Formula, System, Functional, Remark, "−E_form per atom of the adsorbed cluster, relative to isolated adatoms (positive = stable) [eV]", Energy required to detach a single atom from the cluster onto the bare surface as an isolated adatom [eV], Energy per atom relative to the bulk metal [eV], E_b/n relative to isolated gas-phase atoms (positive = bound) [eV]
W2 cluster adsorbed on the bare theta-TaN(0001) surface with Ta termination, "putative global minimum, unreacted with the surface", r²SCAN+rVV10, this method missed its lab check; the program warned about an electronic state; the slab's magnetism may be an artefact, 0.42, 0.85, 1.45, 6.91